According to r²SCAN shifted to the HSE06 gap, orthorhombic AgRhSnS4 (#74) has a refractive index in the long-wavelength limit of 3.05, a clamped-ion dielectric permittivity ε(∞) of 9.32, a refractive index at 589 nm of 3.77, a double refraction at long wavelengths of 0.050, a birefringence at 589 nm of 0.200 and a direct optical absorption onset E_onset at 1 μm⁻¹ of 2.03 eV.
According to r2SCAN, orthorhombic Y6Rh5Ag (#71) has a 4d-projected local density of states at the Fermi level per eV per yttrium atom of 0.43, a 4d-projected local density of states at the Fermi level per eV per rhodium atom of 0.44 and a 4d-projected local density of states at the Fermi level per eV per silver atom of 0.063.